formula  space group  method  result
hexagonal La2O3  P-3m1  r2SCAN meta-GGA  dNN(La–O) 2.37 Å
O13Ti7  P-1  r²SCAN+U  dNN(Ti–O) 1.80 Å